First-principles data

At the optB88-vdW level, trigonal Pt2Mo2Se5Te3 [P3m1, no. 156] shows a theoretical band gap of 0.00 eV.
According to r2SCAN, HfNiGe [Pnma] has an energy of formation of -0.78 eV per atom.
At the SevenNet-0 (machine-learned potential) level, ZrNi2Sb [Fm-3m] shows an energy of formation of -0.42 eV per atom.
According to r2SCAN, Sc8Fe3RuPd4 [I4/mmm] (+0.5% uniaxial strain along [001]) has a density of states within about 0.4 eV of the Fermi level of 0.331 states/eV per atom, an energy relative to the unstrained cell of 0.176 meV/atom and a uniaxial stress, positive in tension of 0.901 GPa.
At the HSE06+D3(BJ) level, alpha-tetrathiafulvalene (C6H4S4) (remark: doubtful) shows a mean electron mass of 1.30 electron masses.
At the optB86b-vdW level, YbSe [Pm-3m] (remark: without LO-TO splitting) shows a top optical phonon of 88 cm⁻¹.
At the PET-MAD-S 1.6 (machine-learned potential) level, CuAl3 [P63/mmc] shows an energy of formation of 0.04 eV per atom.
According to PET-OMat-S (machine-learned potential), rhombohedral Ni2AuIO6 [R3, no. 146] (at the lattice parameters of AgNi2IO6) has a shear modulus (Hill average) of 32.18 GPa, a Young's modulus (Hill average) of 88.68 GPa, an elastic constant C11 of 204.1 GPa, an elastic constant C12 of 113.6 GPa, an elastic constant C13 of 77.10 GPa and an elastic constant C33 of 164.1 GPa.
According to PBEsol, Mo3RuIrPt [Amm2] (+1.2% uniaxial strain along [001]) has a density of states within about 0.4 eV of the Fermi level of 0.781 states/eV per atom and a uniaxial stress, positive in tension of 4.189 GPa.
According to r2SCAN+D3(BJ)-ATM, tetragonal Lu4CGa2 [I4/mmm, no. 139] has a theoretical band gap of 0.00 eV.
At the PBEsol level, orthorhombic Au3SrBa [Amm2, no. 38] (under 4 GPa pressure) shows a density of states within about 0.2 eV of the Fermi level of 0.451 states/eV per atom.
According to HSE06, tetragonal AlGa2InAs4 [I-4, no. 82] has a theoretical band gap of 1.50 eV.